DFT-r2SCAN gives AlAs2CsS4Se (P1) (temperature: 300, carriers: electrons, doping: 19) a mobility of electrons at 300 K by AMSET along the second-best axis of 7 cm²/(V s), a share of polar phonons in the pure crystal's scattering of electrons at 300 K of 89 %, a rate at which polar phonons scatter electrons in the pure crystal at 300 K of 179.2 per ps, a mobility with 10¹⁹ electrons per cm³ at 300 K by AMSET of 10 cm²/(V s), a conductivity with 10¹⁹ electrons per cm³ at 300 K by AMSET of 16 S/cm and a peak power factor with electrons at 300 K by AMSET along the best axis of 18.7 μW/(cm K²).